DFT results

| Compound | Symmetry | Case | Method | Remark | Result |
|---|---|---|---|---|---|
| orthorhombic Cs$_2$KCoCl$_6$ (cesium potassium cobalt chloride) | Immm | - | r2SCAN+U+rVV10 | - | specific heat c$_v$ at 298 K 0.414 J/g·K |
| orthorhombic Ca$_2$ZnMoN$_4$ (calcium zinc molybdenum nitride) | Pmn2$_1$ | - | DFT-r2SCAN | - | position of the strongest Raman peak 874 cm^-1; area fraction of the most intense Raman line in per cent 29; Raman efficiency of the strongest peak 480 ×10⁻⁹ per cm per sr; summed Raman efficiency ΣS_i (all peaks) 1600 ×10⁻⁹ per cm per sr; directionally averaged high-frequency permittivity 5.62 |
| Tl2GeO3 | Cmc21 | - | r2SCAN+rVV10 | - | specific heat c$_v$ at 298 K 0.234 J/g·K |
| Al2SnS4 | Cccm | - | DFT-r2SCAN | has imaginary modes | phonon ω$_{min}$ (imaginary modes negative) -66 cm^-1; highest lattice vibrational frequency 519 cm^-1; highest zone-centre LO frequency 512 cm^-1 |
| monoclinic Sc$_3$NiSi$_3$ (scandium nickel silicide) | C2/m | - | DFT-r2SCAN | - | percentage change in lattice constant a for a volume change of 1% 0.33; per cent change in b-axis length for a unit-cell volume change of 1 per cent 0.33; relative change in cell parameter c (%) for a relative volume change of 1% 0.35 |
| GeP7 | P21/c | - | HSE06 + spin-orbit coupling | - | thermopower S (undoped, T = 600 K) 138 μV/K; thermopower S (undoped, T = 900 K) 130 μV/K |
| monoclinic CdSiAsP | Cc | - | DFT-r2SCAN | - | elastic modulus c$_{44}$ 52.4 GPa; elastic modulus c$_{55}$ 52.6 GPa; elastic modulus c$_{66}$ 31.1 GPa; elastic modulus c$_{15}$ -1.2 GPa; elastic modulus c$_{25}$ 1.2 GPa; elastic modulus c$_{35}$ -1.2 GPa |
| rhombohedral Y$_2$CBr$_2$ | R$\bar{3}$m | T = 600 K | r2SCAN+rVV10 | - | lattice thermal conductivity along the a axis 4.6 W/(m K); lattice thermal conductivity along the b axis 4.6 W/(m K); lattice thermal conductivity κ$_l$ in the c direction 0.66 W/(m K) |